Within HISS, an O dangling bond (backed by one Si) near the interface of SiO2 on the polar faces of 4H-SiC (3.3 Å into the amorphous SiO2 from interface 1, the Si face, (0001), of 4H-SiC against SiO2, total charge +1, reaction: among the atoms of O-H + H on an anion, a step that breaks Si-C, O-H and O-H and forms C-H and O-H) (remark: one path at one site in one model; a more direct path may be much lower; an end point may not be fully relaxed; more than one step, with one saddle converged; the same calculation in HSE06 missed its lab check) is found to have an Ea,fwd of 1.58 eV and a reverse energy barrier of 2.63 eV.
An In atom (bonded to 5 O; 2.51 Å from the defect) at interstitial H (charge +1; as a hydroxyl; nearest metals Zn at 2.4 Å, In at 2.5 Å, Zn at 2.7 Å, In at 2.8 Å and Ga at 2.8 Å) in amorphous phase of In-Ga-Zn-O with 3:1:2 cation stoichiometry was studied in r2SCAN (remark: not checked against measurements; a learned potential made the glass; without the cell's charged background, about 0.2 eV higher per unit of positive charge; with the core hole its sign may differ), where its initial-state In 1s core-level binding energy shift relative to the In average in the defect-free film equals 0.45 eV and its initial-state In 1s core-level binding energy shift relative to the same atom in the defect-free structure equals 0.46 eV.
An O atom (neighbours Ga at 1.93 Å (which has 4 O), Ga at 2.08 Å (4 O), In at 2.13 Å (6 O), In at 2.21 Å (6 O); 2.58 Å from the defect) at interstitial H (charge -1; as H on metal; nearest metals Ga at 1.6 Å, In at 2.8 Å, In at 3.1 Å, In at 3.3 Å and Ga at 3.3 Å) in amorphous phase of In-Ga-Zn-O with 4:1:1 cation stoichiometry was studied in r2SCAN (remark: such values missed their lab check; a learned potential made the glass; usually not the lowest form at this charge), where its ¹⁷O quadrupole coupling constant (C_Q) equals 1.75 MHz and its asymmetry parameter η of the electric field gradient tensor equals 0.14.
Within PBEsol on HSE06 geometries, the complex formed by a N atom occupying an O lattice site and a Sc atom occupying a Hf lattice site in baddeleyite-type hafnium(IV) oxide (charge +1, spin 1/2, on the O site with 3 Hf at a mean 2.08 Å, about C1 symmetry, nucleus: Hf with 7 O at 2.07 to 2.26 Å, 3.1 Å from the atom with the most spin) is found to have a ∫(ρ↑ − ρ↓) dV over the atom's Voronoi cell of 0.008 electrons.